First-principles data

tungsten (#229), ordered Ti-for-W substitution (1 per 16 W sites), neutral W15Ti supercell, space group Pm-3m, uniaxial tension along [100], transverse stresses relaxed / r²SCAN / interatomic distance for the most elongated W–W neighbor pair under 0% tensile strain 3.169 Å / interatomic distance for the most elongated W–W neighbor pair under 1% tensile strain 3.202 Å / interatomic distance for the most elongated W–W neighbor pair under 2.5% tensile strain 3.251 Å / interatomic distance for the most elongated W–W neighbor pair under 5% tensile strain 3.334 Å / interatomic distance for the most elongated W–W neighbor pair under 7.5% tensile strain 3.417 Å / interatomic distance for the most elongated W–W neighbor pair under 10% tensile strain 3.502 Å